Computed values

HISS predicts that a dangling bond of Si3≡Si• type near the Si(001)/HfO$_{2}$ interface (0.7 Å into the Si from interface 2, the lower (001) face of Si against HfO2, total charge 0, reaction: Si-H → bare Si + H in a nearby bond) (remark: one path at one site in one model; the atom ends bonded to another, not bare; the products have a lower arrangement; the same calculation in HSE06 missed its lab check) has a reverse barrier of 0.65 eV and a reaction energy (final less initial state) of 1.45 eV.